## Cs2TlBr3 in Immm
GGA-PBEsol results
atomic volume: 42.5 Å3/atom

## MoMn2AlB4 in Pmmm, orthorhombic
GGA-PBEsol results
lowest optical-branch frequency at the BZ center (negative for an imaginary mode): 160.9 cm^-1